Calculated properties

transition-state theory on ωB97M-V//r²SCAN+rVV10 gives the etch step (*O)3Si(OH) + HF(g) + HF(g) → (*O)2SiF(OH) + *OH + HF(g) (HF breaking the Si-O back bond, with a second HF as the proton's relay) on hydroxylated low-cristobalite SiO2(101) with 4.9 non-geminal silanols per nm² (cell area 1.63 nm²) (remark: r2SCAN+rVV10 missed its lab check on barriers) a log10 of the rate constant (s⁻¹) from the adsorbed state at 25 °C of -11.6, a log10 of the rate constant (s⁻¹) from the adsorbed state at 250 °C of -1.4 and a log10 of the rate constant (s⁻¹) from the adsorbed state at 600 °C of 4.0. transition-state theory on RPBE//r²SCAN+rVV10 predicts that the reaction Br* + H* → HBr(g) (recombinative desorption) at an adatom and the nearest rest atom (Si-Br and Ge-H) on otherwise clean adatom-reconstructed Si(111)-2×2 surface (surface supercell of 1.54 nm²) (remark: r2SCAN+rVV10 missed its lab check on barriers; the products lie above the transition state; the saddle may be that of another motion) has a log₁₀ of the first-order rate constant for barrier crossing at 400 °C, in s⁻¹ of 0.9, a log₁₀ of the first-order rate constant for barrier crossing at 600 °C, in s⁻¹ of 3.7, a log₁₀ of the first-order rate constant for barrier crossing at 800 °C, in s⁻¹ of 5.6 and a log₁₀ of the first-order rate constant for barrier crossing at 1000 °C, in s⁻¹ of 6.8. transition-state theory on rev-vdW-DF2//r²SCAN+rVV10 gives the reaction SiH3CH3(g) → SiH2CH3* + H* (dissociative adsorption) at the two atoms of one dimer (bare Si and bare Si) on clean Si(001)-2×1 at an in-plane strain of −3.0% (surface supercell of 2.22 nm²) (remark: r2SCAN+rVV10 missed its lab check on barriers) a log10 of the rate constant in s⁻¹ from the adsorbed state at 800 °C of 10.6 and a log10 of the rate constant in s⁻¹ from the adsorbed state at 1000 °C of 10.8. transition-state theory on rev-vdW-DF2//r²SCAN+rVV10 predicts that the reaction C5H5* → C5H4* + H* (ligand's decomposition on a metal; following CpH → C5H5* + H) on bare Ir(111) (1.02 nm² cell) has a log₁₀ of the first-order rate constant for barrier crossing at 100 °C, in s⁻¹ of -1.0, a log₁₀ of the first-order rate constant for barrier crossing at 200 °C, in s⁻¹ of 2.1, a log₁₀ of the first-order rate constant for barrier crossing at 300 °C, in s⁻¹ of 4.1 and a log₁₀ of the first-order rate constant for barrier crossing at 400 °C, in s⁻¹ of 5.5.